When Ba₂SH₂ [I4/mmm] is calculated with HSE06, the onset energy of strong light absorption (abs. coeff. 10/μm) is 4.028 eV, the 589 nm reflectivity is 13.29 %, the refractive index at 589 nm is 2.148, the 589 nm extinction coefficient is 0.000, the refractive index at 193 nm is 2.531 and the 193 nm extinction coefficient is 1.661.
We ran r²SCAN on ZnTiO₃ [Pnma] and found that its onset energy of strong light absorption (abs. coeff. 10/μm) is 3.000 eV, its 589 nm reflectivity is 21.61 %, its refractive index at 589 nm is 2.738, its 589 nm extinction coefficient is 0.000, its refractive index at 193 nm is 2.090 and its 193 nm extinction coefficient is 1.106.
When Ge [P43212] is calculated with LDA, the onset energy of strong light absorption (abs. coeff. 10/μm) is 0.996 eV, the 589 nm reflectivity is 65.40 %, the refractive index at 589 nm is 6.016, the 589 nm extinction coefficient is 4.509, the refractive index at 193 nm is 0.773 and the 193 nm extinction coefficient is 2.531. In the lab, Ge (amorphous) shows a refractive index of 4 (long-wavelength limit).
When NaCuSe [Cmme] (+2% biaxial (001) strain at constant perpendicular cell length) is calculated with HSE06, the onset energy of strong light absorption (abs. coeff. 10/μm) is 4.020 eV, the 589 nm reflectivity is 15.08 %, the refractive index at 589 nm is 2.270, the 589 nm extinction coefficient is 0.000, the refractive index at 193 nm is 1.932 and the 193 nm extinction coefficient is 1.580.
We ran PBEsol on Ga₅Sb₃As₂ [C2] and found that its onset energy of strong light absorption (abs. coeff. 10/μm) is 1.444 eV, its 589 nm reflectivity is 43.89 %, its refractive index at 589 nm is 4.013, its 589 nm extinction coefficient is 1.865, its refractive index at 193 nm is 0.819 and its 193 nm extinction coefficient is 2.358.
We ran r²SCAN on HfTiGe2O8 [I-4] (-0.8% biaxial strain in the (001) plane) and found that its onset energy of strong light absorption (abs. coeff. 10/μm) is 3.251 eV, its 589 nm reflectivity is 16.21 %, its refractive index at 589 nm is 2.348, its 589 nm extinction coefficient is 0.000, its refractive index at 193 nm is 2.332 and its 193 nm extinction coefficient is 1.125.
We ran r²SCAN on AgGaSe₂ [P4₂/m] and found that its onset energy of strong light absorption (abs. coeff. 10/μm) is 3.299 eV, its 589 nm reflectivity is 17.83 %, its refractive index at 589 nm is 2.462, its 589 nm extinction coefficient is 0.000, its refractive index at 193 nm is 1.997 and its 193 nm extinction coefficient is 1.880. Experimentally, AgGaSe2 (chalcopyrite, I-42d) has a refractive index of 2.8.
When Mg₂Ti₂Ir₂InAl [P4̄m2] (+1% biaxial (001) strain at constant perpendicular cell length) is calculated with HSEsol, the onset energy of strong light absorption (abs. coeff. 10/μm) is 1.845 eV, the 589 nm reflectivity is 54.40 %, the refractive index at 589 nm is 6.206, the 589 nm extinction coefficient is 1.585, the refractive index at 193 nm is 1.510 and the 193 nm extinction coefficient is 2.523.